r2SCAN run on CrTaC (Cm) finished: E_f = -0.3 eV atom⁻¹
r2SCAN run on Al₂MgSiO₆ (Cmcm) finished: E_f = -3.1 eV atom⁻¹
r2SCAN+U run on TiGd₃O₆ (Cmc2₁) finished: E_f = -3.6 eV atom⁻¹
r2SCAN run on Fe₄AgLaCa₂O₁₂ (R32) finished: E_f = -2.0 eV atom⁻¹
r2SCAN run on Sc₂Mg₂O₅ (P2₁/c) finished: E_f = -3.4 eV atom⁻¹
r2SCAN+rVV10 run on RbKAgBi (Ama2) finished: E_f = -0.4 eV atom⁻¹
r2SCAN run on CrMn₃O₆ (Ia3̄) finished: E_f = -2.2 eV atom⁻¹
r2SCAN run on Fe7Pd4Ga (P-3m1) finished: E_f = -0.1 eV atom⁻¹
r2SCAN+rVV10 run on Ga₂SiS₅ (R3̄m) finished: E_f = -0.6 eV atom⁻¹
r2SCAN run on IrMnLa₂N₄ (Pnma) finished: E_f = -1.0 eV atom⁻¹
r2SCAN+rVV10 run on CrSrSb (P4/nmm) finished: E_f = -0.7 eV atom⁻¹
HSE06 run on Fe2(P2O7)Cl2 (C2) finished: E_f = -1.9 eV atom⁻¹
r2SCAN+rVV10 run on Bi2PN (P-62m) finished: E_f = 0.2 eV atom⁻¹
r2SCAN run on Zn₃W₄ (C2/m) finished: E_f = 0.0 eV atom⁻¹
r2SCAN run on Sc₃CuO₆ (P2/c) finished: E_f = -3.0 eV atom⁻¹
r2SCAN run on SnAg₃F₈ (C222) finished: E_f = -1.8 eV atom⁻¹
r2SCAN+rVV10 run on RbCdAs (Pnma) finished: E_f = -0.5 eV atom⁻¹
r2SCAN+U run on Cr₃NiO₆ (P1̄) finished: E_f = -2.0 eV atom⁻¹
r2SCAN+rVV10 run on Sn₂MgSb₂ (C2) finished: E_f = -0.1 eV atom⁻¹
r2SCAN+U run on TiNi₂SiO₆ (C2/c) finished: E_f = -2.4 eV atom⁻¹
r2SCAN run on Na₈GeO₃N₂ (P1) finished: E_f = -0.9 eV atom⁻¹
r2SCAN run on Sn₂Cs₂Se₃ (P2₁3) finished: E_f = -0.9 eV atom⁻¹
r2SCAN run on Ag2PdAl (P21) finished: E_f = -0.4 eV atom⁻¹
r2SCAN+rVV10 run on LaClO₆S (P1̄), spin-unpolarized finished: E_f = -1.8 eV atom⁻¹